First-principles data

orthorhombic AlN4TaTi in No. 36 by r2SCAN meta-GGA => net magnetization 0.00 μB per atom
rhombohedral C5HfW4 in No. 166 by r2SCAN meta-GGA => net magnetization 0.00 μB per atom
Ta2NO7 in C2/m by r²SCAN+rVV10 => net magnetization 0.10 μB per atom
monoclinic iron vanadate in No. 7 by r²SCAN+U => net magnetization 0.00 μB per atom
orthorhombic antimony trifluoride in No. 40 by r²SCAN+rVV10 => net magnetization 0.00 μB per atom
Co4Pd6Pt4Zn in I4/mmm by DFT (PBEsol) (remark: the magnetic order is undecided) => net magnetization 0.62 μB per atom
B2O3 in Fdd2 by r²SCAN+rVV10 => net magnetization 0.00 μB per atom
tetragonal CeO4Tm2 in No. 139 by r²SCAN+U (remark: 4f moments left out; the magnetic order is undecided) => net magnetization 0.20 μB per atom
hexagonal Co3DyMn2 in No. 186 by r2SCAN meta-GGA (remark: 4f moments left out; the magnetic order is undecided) => net magnetization 0.68 μB per atom
tetragonal GeHf6 in No. 140 by r2SCAN meta-GGA => net magnetization 0.00 μB per atom
MnRhZrO5 in P-1 by r²SCAN+U => net magnetization 0.25 μB per atom
monoclinic Ga3S7 in No. 8 by r²SCAN+rVV10 => net magnetization 0.00 μB per atom
orthorhombic Al5Be20Mn3Ni2 in No. 44 by r2SCAN meta-GGA => net magnetization 0.00 μB per atom
chalcopyrite zinc germanium nitride by r2SCAN meta-GGA => net magnetization 0.00 μB per atom
spinel Dy2MgS4 by DFT (PBEsol) (remark: 4f moments left out) => net magnetization 0.00 μB per atom
orthorhombic Ag3Ge3Sc2 in No. 59 by r2SCAN meta-GGA => net magnetization 0.00 μB per atom
monoclinic Ge3In2N4 in No. 12 by r2SCAN meta-GGA => net magnetization 0.00 μB per atom
monoclinic NaO5TcV in No. 15 by r2SCAN meta-GGA => net magnetization 0.00 μB per atom
Ir2SiO7 in P2221 by r²SCAN+rVV10 (remark: the magnetic order is undecided) => net magnetization 0.02 μB per atom
monoclinic MgSnTe4Tl2 in No. 15 by r²SCAN+rVV10 => net magnetization 0.00 μB per atom
tetragonal Bi4O5S in No. 123 by r²SCAN+rVV10 => net magnetization 0.00 μB per atom
Z phase (CrNNb) by r2SCAN meta-GGA => net magnetization 0.00 μB per atom
triclinic Pt3Se2 in No. 2 by r²SCAN+rVV10 => net magnetization 0.00 μB per atom
monoclinic ordered In0.4Al0.6N in No. 4 by r2SCAN meta-GGA => net magnetization 0.00 μB per atom
ZrTi2C in I4/mmm by r2SCAN meta-GGA => net magnetization 0.00 μB per atom
orthorhombic Hf2NTi in No. 71 by r2SCAN meta-GGA => net magnetization 0.00 μB per atom
tetragonal AlFe2Sb in No. 123 by r²SCAN+rVV10 => net magnetization 0.00 μB per atom
rhombohedral AlFeGe2 in No. 166 by r2SCAN meta-GGA => net magnetization 0.00 μB per atom
triclinic ordered CuTe0.2S0.8 in No. 2 by r²SCAN+rVV10 => net magnetization 0.00 μB per atom
Ni10Si3O16 in R-3m by r²SCAN+U (remark: the magnetic order is undecided) => net magnetization 0.28 μB per atom
monoclinic N5Nb2Ta in No. 12 by r²SCANh => net magnetization 0.00 μB per atom
tetragonal Ge2LuScV2 in No. 107 by r2SCAN meta-GGA => net magnetization 0.00 μB per atom